Compound & Symmetry & lab value & Theory & Shear modulus [GPa] & Young's modulus [GPa] & Poisson ratio & Density [g/cm³] & Hydrostatic bulk modulus [GPa] & Universal anisotropy index \\
\hline
C1 Zn23 Zr6 & Fm$\bar{3}$m & - & r²SCAN & 57.4 & 148 & 0.29 & 7.63 & 117 & 0.88 \\
PdCrTiO6 & P42nm & - & r²SCAN & 89.6 & 238 & 0.33 & 5.49 & 226 & 2.3 \\
LaAlF6 & Fm-3m & - & r²SCAN & 32.5 & 86.7 & 0.33 & 3.27 & 87.0 & 7.0 \\
P1 S3 Te1 Y1 & P$\bar{1}$ & - & r2SCAN+rVV10 & 11.5 & 28.2 & 0.23 & 3.56 & 12.4 & 4.8 \\
P2 Sb1 Sn1 & R$\bar{3}$m & - & r²SCAN & 42.2 & 108 & 0.28 & 5.77 & 79.9 & 0.80 \\
orthorhombic GeS$_2$ & - & density 3.01 g/cm³ (orthorhombic, 298 K); GeS2 (amorphous): shear modulus 8.9 GPa, Young's modulus 20 GPa, bulk modulus 13.5 GPa & r2SCAN+rVV10 & 14.5 & 35.9 & 0.24 & 2.99 & 20.1 & 2.0 \\
Mo1 Nb1 W1 & Fmm2 & - & r²SCAN & 106 & 280 & 0.32 & 12.6 & 252 & 0.28 \\
Ir1 Ru5 & P$\bar{6}$2m & - & r²SCAN & 207 & 519 & 0.25 & 14.2 & 348 & 0.05 \\
In2 La1 Rh3 & P6/mmm & - & r²SCAN & 54.2 & 142 & 0.31 & 9.05 & 124 & 0.04 \\
B11 TiAg & - & - & r²SCAN & 47.0 & 124 & 0.32 & 7.55 & 115 & 0.97 \\
C1 La3 Mg1 & C2/m & - & r²SCAN & 18.8 & 47.9 & 0.28 & 5.26 & 34.9 & 1.2 \\
Ba1 Cu1 La1 O4 & I4mm & - & r²SCAN & 63.4 & 163 & 0.28 & 6.82 & 123 & 0.34 \\
columbite MnNb$_2$O$_6$ & - & density 5.28 g/cm³ (manganocolumbite) & r2SCAN+U & 64.5 & 169 & 0.31 & 5.26 & 146 & 0.21 \\
Cu1 Ga1 S1 Te1 & Cc & - & r²SCAN & 33.1 & 85.3 & 0.29 & 5.38 & 67.3 & 0.74 \\
F8 K1 Zr2 & C2/m & - & r²SCAN & 45.8 & 117 & 0.28 & 4.48 & 83.3 & 1.5 \\
La1 Ru2 Si2 & I4/mmm & - & r²SCAN & 79.3 & 197 & 0.24 & 7.38 & 119 & 0.44 \\